DFT results

Compound; Symmetry; Theory; Result
HoRh6Ge4; P-6m2; DFT (r2SCAN); "colour CIELAB (L*) 76; colour CIELAB (a*) 3; colour CIELAB (b*) 0.00; colour CIELAB (C*) 3"
La8SbP3Te4; R-3m; r2SCAN+rVV10; states at the Fermi level per eV per atom of its element (Te 5p) 0.070